HSE06 ΔSCF on r2SCAN+rVV10 geometries predicts that a surface Si atom (bonded to 3 Si, and to N of the adsorbate; 0.4 Å below the adsorbate-free surface's top heavy atom; one of 2 alike) beside intact adsorbed Ti(NMe2)4 on pristine p(2×2)-reconstructed Si(100) with buckled dimers (coverage = 0.85/nm2) (remark: its lab check passed, but had no case like this; partly dissociated, with a bond stretched by over 18%) has an EB(Si 2p3/2) (adsorbate-free surface E_vac = 0, calibrated to one experimental line) of 104.76 eV and a Si 2p3/2 binding energy shift relative to the substrate peak of 0.47 eV.
rev-vdW-DF2 predicts that the surface reaction CH3N(CH2)CH2CN(CH3)CH3_ads → CH3N(CH)CH2CN(CH3)CH3_ads + H_ads on single-crystal Ni(111) (remark: not checked against measurements) has a reaction energy for separately adsorbed reactants and products of 0.05 eV.
rev-vdW-DF2//r2SCAN+rVV10 predicts that the reaction Hf(MeCp)2Me(OMe) → C14H19HfO* + H* (by C-H scission; Hf(MeCp)2Me(OMe) = methoxo(methyl)bis(methylcyclopentadienyl)hafnium) at a full inhibitor layer of bis(dimethylamino)dimethylsilane (bound by SiMe2(NMe2)2 → SiC4H12N* + C2H6N*; 1.3 per nm²) on clean tungsten (110) surface (1.48 nm² supercell) (remark: not checked against measurements; the inhibitors move aside, over an unknown barrier) has an energy of the transition state with respect to the separated reactants of 0.67 eV, an activation barrier relative to the adsorbed state of 1.35 eV, a ΔE‡ shift of the TS level by the inhibitor (inhibited − uninhibited, best site on each) of 3.07 eV and an energy change of reaction from isolated reactants to adsorbed products of -0.23 eV.
r2SCAN+rVV10 gives polar orthorhombic (Pca21) ZrO2 with Sc on 9.38% of the cation sites and V on 9.38% of the cation sites (stress-free, one quasi-random Zr26Sc3V3O64 cell) a mass density ρ of 5.676 g/cm³ and an effective polar-mode frequency of 265 cm^-1.